a test of r2SCAN+U's magnetic order (no splitting calculated) run on CsCuCoF₆ [C2/c] finished: HSE06-calculated average altermagnetic (AM) splitting of opposite-spin bands = 0.000 eV
r2SCAN run on Zr₃Ni₃Bi₄ [I4̄3d] finished: density = 10.58 g/cm3, energy above the lowest-energy combination of other phases = 65 meV atom⁻¹, cohesive energy (E_coh) = 4.39 eV per atom
r2SCAN run on MgCrAs [P4/nmm] finished: average volume per atom = 17.7 Å3/atom
r2SCAN run on CdFeMo₂O₈ [P2] finished: theoretical Eg = 0.28 eV
r2SCAN run on Cu4ScO8 [I-4] finished: max. atomic moment = 0.12 Bohr magnetons, Js = 0.08 T, absolute DOS spin polarization at EF = 100 %, magnetic energy difference ΔE = E_other − EFM (lowest-energy other order) = 8 meV per magnetic atom
r2SCAN run on YMgPt₂ [P6₃/mmc] finished: formation energy = -1.11 eV per atom
r2SCAN linear response run on LuMoI₂Cl₄ [Pmma], transition: Néel finished: magnon bandwidth from linear-response theory = 103 meV, magnon velocity vm calculated by the linear-response method = 52.5 km s⁻¹
r2SCAN+rVV10 run on Be3As2 [Ia-3] finished: formation energy = -0.14 eV per atom